| Crystal | Symmetry | Functional | Bulk modulus K [GPa] | experimental value |
|---|---|---|---|---|
| ordered AlP0.25As0.5Sb0.25 | R3m, No. 160 | DFT (PBE) | 64 | - |
| ordered Sn0.5Si0.25Ge0.25O2 | Pm, No. 6 | SevenNet-0 (machine-learned potential) | 212 | - |
| ordered In0.8Ga0.2Sb0.4P0.6 | Cm, No. 8 | PET-OMAD-S (machine-learned potential) | 54 | - |
| ZnPbTe2 | P6_3mc, No. 186 | DFT-LDA | 27 | - |
| zinc-blende InSb | - | DFT-LDA | 46 | bulk modulus 46 GPa (zincblende) |
| ZrSn3O8 | R-3 | rigid-ion Morse (force field) | 242 | - |
| Sn2CuZr | P4/nmm, No. 129 | DFT (PBEsol) | 105 | - |
| ordered Mg0.8Cd0.2S | R3m, No. 160 | MACE-MPA-0 (machine-learned potential) | 55 | - |
| Al3InY2Sc3N9 | P31m, No. 157 | PET-OMAD-S (machine-learned potential) | 200 | - |
| VScB2 | P2_1/m, No. 11 | PET-OMat-S (machine-learned potential) | 166 | - |
| AgCo3 | Pmmn, No. 59 | EAM (force field) | 159 | - |
| ordered In0.5Ga0.5S | P6_3mc, No. 186 | DFT-LDA | 37 | - |
| Ga3In2AlSb6 | P31m, No. 157 | DFT (PBEsol) | 48 | - |
| SnTaSe4 | P2/m, No. 10 | PBE+D3(BJ) | 36 | - |
| BN | P-6m2 | rVV10 | 136 | BN (cubic, F-43m): bulk modulus 401 GPa (polycrystal, 298 K) |
| Al4NiCo3 | Im-3m, No. 229 | PET-OMat-S (machine-learned potential) | 169 | - |